* rhombohedral MnRu₃Y₂ [R3̄m]: DFT-r2SCAN bare Drude plasma energy 3.75 eV, minimum Drude plasma frequency over polarization directions 2.25 eV, energy of the lowest plasmon mode 9.62 eV, quasi-static Q$_{LSPR}$ (−ε$_1$/ε$_2$) at 633 nm 0.28, fraction of incident sunlight absorbed by an opaque specimen 35 %, visible light transmittance of a 10 nm film 18 %
* PtPdSb [Pnma]: DFT-r2SCAN bare Drude plasma energy 4.76 eV, minimum Drude plasma frequency over polarization directions 3.59 eV, energy of the lowest plasmon mode 16.15 eV, quasi-static Q$_{LSPR}$ (−ε$_1$/ε$_2$) at 633 nm 0.15, fraction of incident sunlight absorbed by an opaque specimen 40 %, visible light transmittance of a 10 nm film 30 %
* Ni$_3$Sc [P6$_3$/mmc]: DFT-r2SCAN bare Drude plasma energy 3.76 eV, minimum Drude plasma frequency over polarization directions 3.04 eV, energy of the lowest plasmon mode 10.93 eV, quasi-static Q$_{LSPR}$ (−ε$_1$/ε$_2$) at 633 nm 0.14, fraction of incident sunlight absorbed by an opaque specimen 38 %, visible light transmittance of a 10 nm film 16 %
* NbRuSr$_2$O$_6$ [I4/m]: DFT-r2SCAN bare Drude plasma energy 2.14 eV, minimum Drude plasma frequency over polarization directions 1.88 eV, energy of the lowest plasmon mode 0.92 eV, photon-energy span of the clear window above the plasmon 1.01 eV, fraction of incident sunlight absorbed by an opaque specimen 76 %, visible light transmittance of a 10 nm film 55 %
* InRu$_4$Sc$_3$ [R$\bar{3}$m]: DFT-r2SCAN bare Drude plasma energy 4.04 eV, energy of the lowest plasmon mode 11.72 eV, fraction of incident sunlight absorbed by an opaque specimen 39 %, visible light transmittance of a 10 nm film 37 %, energy width ΔE of the hyperbolic window 0.00 eV, mean ε2 over 800–2500 nm (interband only, no Drude term) 50
* ZrSc$_2$YN$_4$ [P2/m]: DFT-r2SCAN bare Drude plasma energy 4.91 eV, minimum Drude plasma frequency over polarization directions 4.79 eV, energy of the lowest plasmon mode 1.77 eV, photon-energy span of the clear window above the plasmon 0.77 eV, fraction of incident sunlight absorbed by an opaque specimen 51 %, visible light transmittance of a 10 nm film 92 %
* ZnAg$_7$ [Fm$\bar{3}$m]: DFT-r2SCAN bare Drude plasma energy 8.17 eV, quasi-static Q$_{LSPR}$ (−ε$_1$/ε$_2$) at 633 nm 6.4, fraction of incident sunlight absorbed by an opaque specimen 11 %, visible light transmittance of a 10 nm film 53 %, mean ε2 over 800–2500 nm (interband only, no Drude term) 20
* Au$_2$PtBa$_3$ [Cmmm]: DFT-r2SCAN bare Drude plasma energy 4.25 eV, minimum Drude plasma frequency over polarization directions 4.05 eV, energy of the lowest plasmon mode 8.97 eV, fraction of incident sunlight absorbed by an opaque specimen 53 %, visible light transmittance of a 10 nm film 42 %, energy width ΔE of the hyperbolic window 0.00 eV
* InY$_2$Ge$_2$ [P4/mbm]: DFT-r2SCAN bare Drude plasma energy 3.63 eV, minimum Drude plasma frequency over polarization directions 3.44 eV, energy of the lowest plasmon mode 14.53 eV, quasi-static Q$_{LSPR}$ (−ε$_1$/ε$_2$) at 633 nm 0.10, fraction of incident sunlight absorbed by an opaque specimen 44 %, visible light transmittance of a 10 nm film 23 %
* CoIrSn4 [P4/mmm]: DFT-r2SCAN bare Drude plasma energy 4.84 eV, minimum Drude plasma frequency over polarization directions 4.18 eV, energy of the lowest plasmon mode 15.76 eV, fraction of incident sunlight absorbed by an opaque specimen 43 %, visible light transmittance of a 10 nm film 24 %, energy width ΔE of the hyperbolic window 0.00 eV
* RuPd$_2$Te$_2$ [Ibam]: DFT-r2SCAN bare Drude plasma energy 2.66 eV, minimum Drude plasma frequency over polarization directions 2.46 eV, energy of the lowest plasmon mode 16.94 eV, fraction of incident sunlight absorbed by an opaque specimen 45 %, visible light transmittance of a 10 nm film 20 %, energy width ΔE of the hyperbolic window 0.00 eV
* DyRh3C [Pm-3m]: DFT-r2SCAN bare Drude plasma energy 2.09 eV, energy of the lowest plasmon mode 7.75 eV, fraction of incident sunlight absorbed by an opaque specimen 48 %, visible light transmittance of a 10 nm film 16 %, mean ε2 over 800–2500 nm (interband only, no Drude term) 24
* Sc$_3$La$_2$ [R$\bar{3}$m]: DFT-r2SCAN bare Drude plasma energy 2.72 eV, minimum Drude plasma frequency over polarization directions 1.83 eV, energy of the lowest plasmon mode 11.40 eV, quasi-static Q$_{LSPR}$ (−ε$_1$/ε$_2$) at 633 nm 0.44, fraction of incident sunlight absorbed by an opaque specimen 33 %, visible light transmittance of a 10 nm film 19 %
* Pd$_5$HfSc$_4$ [P4/mmm]: DFT-r2SCAN bare Drude plasma energy 5.84 eV, minimum Drude plasma frequency over polarization directions 5.24 eV, energy of the lowest plasmon mode 11.14 eV, quasi-static Q$_{LSPR}$ (−ε$_1$/ε$_2$) at 633 nm 0.90, fraction of incident sunlight absorbed by an opaque specimen 38 %, visible light transmittance of a 10 nm film 59 %
* Zr4RhCu [P4/mmm]: DFT-r2SCAN bare Drude plasma energy 3.65 eV, minimum Drude plasma frequency over polarization directions 2.85 eV, energy of the lowest plasmon mode 13.20 eV, fraction of incident sunlight absorbed by an opaque specimen 39 %, visible light transmittance of a 10 nm film 18 %, energy width ΔE of the hyperbolic window 0.00 eV
* AgPdY$_2$ [P4/mmm]: DFT-r2SCAN bare Drude plasma energy 5.77 eV, minimum Drude plasma frequency over polarization directions 5.68 eV, energy of the lowest plasmon mode 11.33 eV, quasi-static Q$_{LSPR}$ (−ε$_1$/ε$_2$) at 633 nm 0.41, fraction of incident sunlight absorbed by an opaque specimen 39 %, visible light transmittance of a 10 nm film 51 %
* In$_4$Au$_2$YCa [Amm2]: DFT-r2SCAN bare Drude plasma energy 3.55 eV, minimum Drude plasma frequency over polarization directions 3.20 eV, energy of the lowest plasmon mode 11.73 eV, quasi-static Q$_{LSPR}$ (−ε$_1$/ε$_2$) at 633 nm 0.08, fraction of incident sunlight absorbed by an opaque specimen 40 %, visible light transmittance of a 10 nm film 17 %
* Sn$_2$SmLi [Cmcm]: DFT-r2SCAN bare Drude plasma energy 3.38 eV, minimum Drude plasma frequency over polarization directions 1.95 eV, energy of the lowest plasmon mode 13.45 eV, fraction of incident sunlight absorbed by an opaque specimen 44 %, visible light transmittance of a 10 nm film 26 %, energy width ΔE of the hyperbolic window 0.00 eV
* SrPdZn2 [R3m]: DFT-r2SCAN bare Drude plasma energy 5.67 eV, minimum Drude plasma frequency over polarization directions 3.32 eV, energy of the lowest plasmon mode 6.84 eV, quasi-static Q$_{LSPR}$ (−ε$_1$/ε$_2$) at 633 nm 1.8, fraction of incident sunlight absorbed by an opaque specimen 29 %, visible light transmittance of a 10 nm film 55 %
* ScZr2Sb [Cmcm]: DFT-r2SCAN bare Drude plasma energy 2.67 eV, minimum Drude plasma frequency over polarization directions 2.19 eV, energy of the lowest plasmon mode 16.55 eV, fraction of incident sunlight absorbed by an opaque specimen 47 %, visible light transmittance of a 10 nm film 29 %, energy width ΔE of the hyperbolic window 0.00 eV
* InRhEr [P$\bar{6}$2m]: DFT-r2SCAN bare Drude plasma energy 3.43 eV, minimum Drude plasma frequency over polarization directions 2.94 eV, energy of the lowest plasmon mode 13.63 eV, quasi-static Q$_{LSPR}$ (−ε$_1$/ε$_2$) at 633 nm 0.07, fraction of incident sunlight absorbed by an opaque specimen 40 %, visible light transmittance of a 10 nm film 31 %
* Bi$_3$In$_3$Zr$_{10}$ [P$\bar{6}$2m]: DFT-r2SCAN bare Drude plasma energy 2.32 eV, minimum Drude plasma frequency over polarization directions 1.93 eV, energy of the lowest plasmon mode 15.95 eV, fraction of incident sunlight absorbed by an opaque specimen 47 %, visible light transmittance of a 10 nm film 23 %, energy width ΔE of the hyperbolic window 0.00 eV
* Ga$_4$Ag$_5$ [Immm]: DFT-r2SCAN bare Drude plasma energy 6.89 eV, minimum Drude plasma frequency over polarization directions 5.92 eV, energy of the lowest plasmon mode 10.33 eV, quasi-static Q$_{LSPR}$ (−ε$_1$/ε$_2$) at 633 nm 1.4, fraction of incident sunlight absorbed by an opaque specimen 19 %, visible light transmittance of a 10 nm film 18 %
* Mo$_2$ScY [P4mm]: DFT-r2SCAN bare Drude plasma energy 3.84 eV, minimum Drude plasma frequency over polarization directions 3.03 eV, energy of the lowest plasmon mode 11.63 eV, fraction of incident sunlight absorbed by an opaque specimen 40 %, visible light transmittance of a 10 nm film 21 %, energy width ΔE of the hyperbolic window 0.00 eV
* PtIrZrMg [F$\bar{4}$3m]: DFT-r2SCAN bare Drude plasma energy 5.79 eV, energy of the lowest plasmon mode 12.61 eV, quasi-static Q$_{LSPR}$ (−ε$_1$/ε$_2$) at 633 nm 0.35, fraction of incident sunlight absorbed by an opaque specimen 38 %, visible light transmittance of a 10 nm film 44 %, mean ε2 over 800–2500 nm (interband only, no Drude term) 38
* Pa2Pt4BeSi3 [P-4m2]: DFT-r2SCAN bare Drude plasma energy 2.71 eV, minimum Drude plasma frequency over polarization directions 1.74 eV, energy of the lowest plasmon mode 18.66 eV, quasi-static Q$_{LSPR}$ (−ε$_1$/ε$_2$) at 633 nm 0.00, fraction of incident sunlight absorbed by an opaque specimen 46 %, visible light transmittance of a 10 nm film 25 %
* CuRhCa$_3$ [Pmmn]: DFT-r2SCAN bare Drude plasma energy 3.43 eV, minimum Drude plasma frequency over polarization directions 2.93 eV, energy of the lowest plasmon mode 9.76 eV, quasi-static Q$_{LSPR}$ (−ε$_1$/ε$_2$) at 633 nm 0.23, fraction of incident sunlight absorbed by an opaque specimen 43 %, visible light transmittance of a 10 nm film 36 %
* Cu$_2$Sc$_2$Si$_3$ [Cmcm]: DFT-r2SCAN bare Drude plasma energy 2.90 eV, minimum Drude plasma frequency over polarization directions 1.98 eV, energy of the lowest plasmon mode 16.69 eV, fraction of incident sunlight absorbed by an opaque specimen 47 %, visible light transmittance of a 10 nm film 21 %, energy width ΔE of the hyperbolic window 0.00 eV
* Sn$_4$Ag$_2$Ca$_3$ [C2/m]: DFT-r2SCAN bare Drude plasma energy 3.68 eV, minimum Drude plasma frequency over polarization directions 2.25 eV, energy of the lowest plasmon mode 12.18 eV, fraction of incident sunlight absorbed by an opaque specimen 52 %, visible light transmittance of a 10 nm film 23 %, energy width ΔE of the hyperbolic window 0.12 eV
* MoPa$_2$Si$_2$ [P4/mbm]: DFT-r2SCAN bare Drude plasma energy 2.97 eV, minimum Drude plasma frequency over polarization directions 2.91 eV, energy of the lowest plasmon mode 17.09 eV, quasi-static Q$_{LSPR}$ (−ε$_1$/ε$_2$) at 633 nm 0.03, fraction of incident sunlight absorbed by an opaque specimen 40 %, visible light transmittance of a 10 nm film 19 %
* Ga$_4$NiSr [Cmcm]: DFT-r2SCAN bare Drude plasma energy 5.20 eV, minimum Drude plasma frequency over polarization directions 4.02 eV, energy of the lowest plasmon mode 13.41 eV, quasi-static Q$_{LSPR}$ (−ε$_1$/ε$_2$) at 633 nm 0.69, fraction of incident sunlight absorbed by an opaque specimen 30 %, visible light transmittance of a 10 nm film 21 %
* VTa$_2$Sb [Ama2]: DFT-r2SCAN bare Drude plasma energy 2.17 eV, energy of the lowest plasmon mode 20.49 eV, fraction of incident sunlight absorbed by an opaque specimen 41 %, visible light transmittance of a 10 nm film 16 %, energy width ΔE of the hyperbolic window 0.00 eV, mean ε2 over 800–2500 nm (interband only, no Drude term) 44